{"compound": "Au-Cu-Sn compound Au5Cu3Sn8", "space_group": "P-3m1, no. 164", "system": "Bi-on-Sn substitution (Bi_Sn) (site 4 of 4), 1 out of 24", "method": "PBEsol", "near-Fermi-level density of states (DOS, window half-width ≈ 0.4 eV) [states/eV per atom]": 0.353}
{"compound": "TaMo3Ge7Si", "space_group": "Pm", "system": "Mn substituting for Mo (next to 9 Ge), 1 in 6", "method": "r2SCAN", "near-Fermi-level density of states (DOS, window half-width ≈ 0.4 eV) [states/eV per atom]": 0.214}
{"compound": "VWRh6", "space_group": "P-6m2", "system": "neutral C interstitial, 24-atom cell", "method": "r²SCAN+SOC", "near-Fermi-level density of states (DOS, window half-width ≈ 0.4 eV) [states/eV per atom]": 0.726}
{"compound": "ScAg2O4 (scandium silver oxide)", "space_group": "I4_1/a, no. 88", "method": "optB88-vdW", "near-Fermi-level density of states (DOS, window half-width ≈ 0.4 eV) [states/eV per atom]": 0.511}
{"compound": "Pt-Zn-Sn compound Pt2Zn3Sn2", "space_group": "P6_3/mmc, no. 194", "system": "Ag-on-Zn substitution (Ag_Zn) (9-fold site), 1 out of 18", "method": "PBEsol", "near-Fermi-level density of states (DOS, window half-width ≈ 0.4 eV) [states/eV per atom]": 0.285}
{"compound": "ZrRuIr2", "space_group": "P4/mmm", "method": "LDA", "near-Fermi-level density of states (DOS, window half-width ≈ 0.4 eV) [states/eV per atom]": 0.982}
{"compound": "SnSi3C2Ge2", "space_group": "P3m1", "system": "neutral Ge-on-Si antisite (site 1 of 6), 48-atom cell", "method": "HSE06", "near-Fermi-level density of states (DOS, window half-width ≈ 0.4 eV) [states/eV per atom]": 0.067}
{"compound": "La-Au-Ag compound LaAu10Ag2", "space_group": "P-1, no. 2", "system": "Li-on-Ag substitution (Li_Ag), 1 out of 4", "method": "SOGGA", "near-Fermi-level density of states (DOS, window half-width ≈ 0.4 eV) [states/eV per atom]": 0.302}
{"compound": "Nb8Fe2PdSb4 (niobium iron palladium antimonide)", "space_group": "C2, no. 5", "system": "Mo-on-Nb substitution (Mo_Nb), 1 out of 16", "method": "r²SCAN+SOC", "near-Fermi-level density of states (DOS, window half-width ≈ 0.4 eV) [states/eV per atom]": 0.720}
{"compound": "TiSi2", "space_group": "P3212", "system": "Sn substituting for Ti, 1 in 9", "method": "PBEsol", "near-Fermi-level density of states (DOS, window half-width ≈ 0.4 eV) [states/eV per atom]": 0.394}
{"compound": "B2 RuAl", "system": "Sb-on-Al substitution (Sb_Al), 12.5% Sb-doped", "method": "v2-sregTM", "remark": "doubtful", "near-Fermi-level density of states (DOS, window half-width ≈ 0.4 eV) [states/eV per atom]": 0.590}
{"compound": "TaNbN2 (tantalum niobium nitride)", "space_group": "P321, no. 150", "system": "As-on-N substitution (As_N) (next to 2 Nb and 3 Ta), 1 out of 18", "method": "r²SCAN+SOC", "near-Fermi-level density of states (DOS, window half-width ≈ 0.4 eV) [states/eV per atom]": 0.145}
{"compound": "Si4C", "space_group": "Imm2, no. 44", "system": "Bi-on-Si substitution (Bi_Si) (site 2 of 5), 1 out of 40", "method": "GFN1-xTB (tight binding)", "near-Fermi-level density of states (DOS, window half-width ≈ 0.4 eV) [states/eV per atom]": 0.133}
{"compound": "BaSi6 (barium silicide)", "space_group": "Cmcm, no. 63", "system": "In-on-Si substitution (In_Si) (site 2 of 3), 1 out of 36", "method": "v2-sregTM", "near-Fermi-level density of states (DOS, window half-width ≈ 0.4 eV) [states/eV per atom]": 0.319}
{"compound": "RuO2", "space_group": "Pa-3", "method": "HISS", "near-Fermi-level density of states (DOS, window half-width ≈ 0.4 eV) [states/eV per atom]": 0.258}
{"compound": "MnP-type PdSi", "space_group": "Pnma, no. 62", "system": "In-on-Pd substitution (In_Pd), 1 out of 16", "method": "PBEsol", "near-Fermi-level density of states (DOS, window half-width ≈ 0.4 eV) [states/eV per atom]": 0.318}